PET-OMAD-S (machine-learned potential) predicts that the (001) surface of Ti3Cu2Al4 (space group C2/m) (13.5 Å film) has a surface energy of 1.74 J/m^2.

HSE06 predicts that the (010) surface plane of Ti5Nb (space group Amm2) (film 8.2 angstroms in thickness) (remark: doubtful: it includes the strain energy of another functional's geometry) has a surface energy of 2.00 J/m^2.

HISS+SOC gives the (11-20) surface plane of KLuO2 (space group P6_3/mmc) (film 5.0 angstroms in thickness) (remark: doubtful: it includes the strain energy of another functional's geometry) a surface energy of 1.32 J/m^2.

vdW-DF-cx predicts that the (110) surface plane of W3Cr (space group Fm-3m) (film 6.5 angstroms in thickness) (remark: doubtful: it includes the strain energy of another functional's geometry) has a surface energy of 3.85 J/m^2.

HSE06 gives the (11-20) surface plane of Cd3STe2 (space group P3m1) (film 8.9 angstroms in thickness) a surface energy of 0.20 J/m^2.

HSE06 predicts that the (10-10) surface plane of MAX-phase V2GaC (film 7.5 angstroms in thickness) (remark: doubtful: it includes the strain energy of another functional's geometry) has a surface energy of 3.19 J/m^2.

r2SCAN predicts that the (10-10) surface plane of Sc4Rh2CoPd (space group R-3m) (film 5.2 angstroms in thickness) has a surface energy of 1.75 J/m^2.

HSE06 gives the (010) surface plane of Ca2AgGaN (space group P2_1/m) (film 5.4 angstroms in thickness) (remark: doubtful: it includes the strain energy of another functional's geometry) a surface energy of 0.96 J/m^2.

optPBE-vdW gives the (100) surface of UBN (space group Cmcm) (5.3 Å film) (remark: doubtful: it includes the strain energy of another functional's geometry) a surface energy of 2.66 J/m^2.

HISS predicts that the (010) surface plane of SrCuInS3 (space group P2_1/m) (film 7.8 angstroms in thickness) (remark: doubtful: it includes the strain energy of another functional's geometry) has a surface energy of 0.42 J/m^2.

PBEsol gives the (100) surface of Nb5W2 (space group I4/mmm) (4.8 Å film) a surface energy of 3.03 J/m^2.

SevenNet-0 (machine-learned potential) predicts that the (11-20) surface of NaTbS2 (space group R-3m) (7.9 Å film) has a surface energy of 0.82 J/m^2.

HISS gives the (100) surface of Y2RhSn (space group P21/m) (5.8 Å film) (remark: doubtful: it includes the strain energy of another functional's geometry) a surface energy of 1.11 J/m^2.

r2SCAN gives the (100) surface plane of AcZnAsO (space group P4/nmm) (film 8.3 angstroms in thickness) a surface energy of 0.87 J/m^2.

PET-OMat-S (machine-learned potential) gives the (10-10) surface plane of La2Zn3Al6 (space group P-62m) (film 13.4 angstroms in thickness) a surface energy of 1.08 J/m^2.

HSE06 predicts that the (110) surface of Y2RuCo (space group Fm-3m) (9.4 Å film) (remark: doubtful: it includes the strain energy of another functional's geometry) has a surface energy of 0.75 J/m^2.